Br3ClO4Y4 (space group I4mm)
functional: PBE
remark: doubtful: the cell and its end members may not have kept one structure
enthalpy of mixing ΔH_mix from the P4/nmm end members YOCl and YOBr: 1.211 meV atom⁻¹

Y4O4BrCl3 (space group I4mm)
functional: SevenNet-0 (machine-learned potential)
remark: doubtful: the cell and its end members may not have kept one structure
enthalpy of mixing ΔH_mix from the P4/nmm end members YOCl and YOBr: 8.381 meV atom⁻¹

Y2O2BrCl (space group P4mm)
functional: PBEsol
remark: doubtful: it includes the strain energy of another functional's geometry
enthalpy of mixing ΔH_mix from the P4/nmm end members YOCl and YOBr: 14.07 meV atom⁻¹